Simulation summary

PBE run on NC–Si–NH–Si(O)–Cl dimers at −1% strain finished: strain plus steric repulsion energy = 1.17 eV per dimer, IP = 6.43 eV
PBE run on H–Si(O)(O)–O–Si–CH3 dimers at +0.5% strain finished: strain plus steric repulsion energy = 0.56 eV per dimer
PBE run on F–Si–CH2–Si(NH)(O)–H dimer under a strain of +2% finished: strain plus steric repulsion energy = 0.81 eV per dimer, IP = 4.32 eV
PBE run on H3CO–Si–Si–NH2 dimers at −2% strain finished: strain plus steric repulsion energy = 0.17 eV per dimer, IP = 3.57 eV
PBE run on H3CO-Si-Si-Cl surface dimer (ε = +2%) finished: strain plus steric repulsion energy = 0.11 eV per dimer, IP = 4.53 eV
PBE run on H2N–Si–Si(O)–H dimers at −0.5% strain finished: strain plus steric repulsion energy = 1.12 eV per dimer, IP = 4.41 eV
PBE run on CH2-bridged silicon dimer terminated by HO (left) and Cl (right) finished: strain plus steric repulsion energy = 0.50 eV per dimer, IP = 4.90 eV
PBE run on H3CO–Si–Si(O)–Cl surface dimer under +1% strain finished: strain plus steric repulsion energy = 0.98 eV per dimer, IP = 4.70 eV
PBE run on Si–O–Si(NH) dimer terminated by H3CO– on the left and –H on the right finished: strain plus steric repulsion energy = 0.89 eV per dimer
PBE run on surface made up of H2N–Si–O–Si–Cl dimer units finished: strain plus steric repulsion energy = 0.11 eV per dimer
PBE run on +1% strained surface with F–Si(O)–Si–CH3 dimers finished: strain plus steric repulsion energy = 0.87 eV per dimer
PBE run on Si(O)(O)–Si dimer terminated by H3CO (left) and F (right) at a strain of −1% finished: strain plus steric repulsion energy = 0.86 eV per dimer, IP = 4.65 eV
PBE run on Cl–Si(O)–S–Si–OH surface dimer (ε = +1.5%) finished: strain plus steric repulsion energy = 0.92 eV per dimer, IP = 5.80 eV
PBE run on O-bridged dimer HO–Si–O–Si(O)(O)–CH3 (strain ε = +1.5%) finished: strain plus steric repulsion energy = 0.18 eV per dimer, IP = 4.03 eV
PBE run on H2N–Si(O)–O–Si–OH dimers at +1% strain finished: strain plus steric repulsion energy = 0.15 eV per dimer, IP = 4.39 eV
PBE run on H2N–Si(μ-O)Si(O)(O)–H dimer structure subjected to +1% strain finished: strain plus steric repulsion energy = 0.28 eV per dimer, IP = 4.34 eV
PBE run on Si–S–Si dimer capped by H2P– on the left and –OH on the right finished: strain plus steric repulsion energy = 0.48 eV per dimer
PBE run on HO–Si(NH)–NH–Si–SH dimer under −1% strain finished: strain plus steric repulsion energy = 0.90 eV per dimer
PBE run on H2N-Si-Si(O)-OCH3 dimer configuration at ε = −0.5% finished: strain plus steric repulsion energy = 0.94 eV per dimer, IP = 3.72 eV
PBE run on HS-Si-Si(O)(O)-CH3 dimer configuration at ε = −0.5% finished: strain plus steric repulsion energy = 0.85 eV per dimer, IP = 4.32 eV
PBE run on H–Si–O–Si(O)–OCH3 dimer under +1% strain finished: strain plus steric repulsion energy = 0.53 eV per dimer, IP = 4.09 eV
PBE run on H3CO–Si–NH–Si–H dimers at +2% strain finished: strain plus steric repulsion energy = 0.02 eV per dimer, IP = 3.52 eV
PBE run on NC–Si(CH2)–O–Si–H dimers at +1.5% strain finished: strain plus steric repulsion energy = 1.27 eV per dimer, IP = 6.80 eV
PBE run on +1% strained surface with F–Si(O)–Si–SH dimers finished: strain plus steric repulsion energy = 0.80 eV per dimer, IP = 5.53 eV